DFT results

Cd5SeS4 (R3m) / HSE06 with spin-orbit coupling where it matters, averaged at 300 K, over all directions / average hole effective mass (HSE06) 0.63 m_e